HSE06 (partly with r2SCAN force constants) + T-matrix and Boltzmann transport run on zinc-blende GeSi, Ga_{Si} center, ordered structure, -1 charge state, defect concentration 1×10²⁰ cm⁻³, 300 K, RTA, electron-phonon scattering neglected (remark: the same calculation in r2SCAN missed its lab check on dopants that give free carriers; the real, disordered material conducts heat much less well) finished: phonon frequency (below which 50% of the heat is carried) = 1.7 THz, phonon mean free path (below which 50% of the heat is carried) = 890 nm
scalar-relativistic ωB97M-V run on free pair of neutral nickel and gallium atoms, zero of energy at infinitely separated atoms, lowest electronic state obtained (remark: not checked against measurements) finished: interaction energy (0.6 Å apart) = 734.8 eV, interaction energy (0.7 Å apart) = 434.1 eV, interaction energy (0.8 Å apart) = 259.2 eV, interaction energy (0.9 Å apart) = 155.9 eV, interaction energy (1 Å apart) = 95.26 eV, interaction energy (1.1 Å apart) = 57.94 eV
harmonic transition-state theory on rev-vdW-DF2 run on the reaction CHCHCHCHCHO* + O* → CHCHCHCCHO* + OH* on Ir(111) (remark: this method missed its lab check on barriers) finished: log10 of the forward rate constant in s⁻¹ (200 °C, per site at unit coverages) = 1.9, log10 of the forward rate constant in s⁻¹ (300 °C, per site at unit coverages) = 3.9, log10 of the forward rate constant in s⁻¹ (400 °C, per site at unit coverages) = 5.4, log10 of the backward rate constant in s⁻¹ (300 °C, per site at unit coverages) = 3.5
r²SCAN run on tetragonal (P42/nmc) HfO2 with Be on 6.25% of the cation sites and compensating vacancies on 3.12% of the O sites, stress-free, one quasi-random Hf30Be2O62 cell (remark: the same calculation in r2SCAN+rVV10 missed its lab check; the tetragonal cell is distorted, and is tetragonal only on average) finished: mean static permittivity (at fixed strain) = 31.7, lowest principal static permittivity (at fixed strain) = 21.6, middle principal static permittivity (at fixed strain) = 29.6, highest principal static permittivity (at fixed strain) = 44.0
ωB97X-D3(BJ) run on gaseous MnCl(CO)3, name: tricarbonylchloromanganese finished: Hirshfeld charge on the Mn atom = 0.13 e, Hirshfeld charge on the Cl atom = -0.20 e, Hirshfeld charge on each carbonyl ligand = 0.03 e
r²SCAN run on Cl at O's lattice site in an m-HfO2(010) stack between TiN(001) electrodes, excess O 7.5 nm⁻², in monoclinic HfO2, 9.6 Å from the outermost electrode layer at interface 1, site with 3 Hf nearest neighbours, areal density 9.4×10¹³ cm⁻² (remark: one site in one model; not checked against measurements) finished: formation energy at the electrode's Fermi level (against Cl2 molecules and O2 molecules) = 4.60 eV
DD-r2SCAN run on 4H-carborundum [P6_3mc, hexagonal], O_{C}-Va_{C} associate, most stable configuration of each charge state (remark: not checked against measurements) finished: lowest principal value of the elastic dipole (positive if it expands the crystal) (charge 0) = -25.8 eV, middle principal value of the elastic dipole (positive if it expands the crystal) (charge 0) = 3.4 eV, highest principal value of the elastic dipole (positive if it expands the crystal) (charge 0) = 15.6 eV
ωB97M-V//ωB97X-D3(BJ) run on gas-phase dissociation W(tBu)F5⁻ → W(tBu)F4⁻ + F (remark: not checked against measurements) finished: dissociation energy at 0 K = 5.05 eV